W₇Mo (P4̄m2) was studied in DFT-PBEsol, where its lattice constant a equals 5.035 Å, its unit-cell edge length c equals 5.015 Å, its theoretical density equals 18.06 g/cc, its average nearest-neighbor distance ⟨d_NN⟩ equals 2.586 Å and its average distance from Mo to its 14 nearest neighbors equals 2.923 Å.
Within DFT-PBEsol, a (101̄0)-oriented 2H-GeC surface (5.6 Å film, hydrogen-capped) is found to have an electron affinity χ of 1.66 eV.